ScInS<sub>2</sub> in P6<sub>3</sub>/mmc, #194, biaxially strained by -4.5% in the (0001) plane | r2SCAN+rVV10 | E<sub>strained</sub> − E<sub>unstrained</sub> 36.16 meV per atom | mean in-plane stress σ<sub>∥</sub> (positive = tensile) -6.068 GPa
Li<sub>2</sub>BeSi in F-43m, #216 | DFT-LDA | volume 11 Å³/atom
Ti3W3Ge2Si in P-62m | DFT-LDA | theoretical electronic band gap 0.0 eV
LaLuCu<sub>2</sub>O<sub>4</sub> in P-3m1, #164 | HSE06 hybrid DFT | theoretical direct band gap 4.061 eV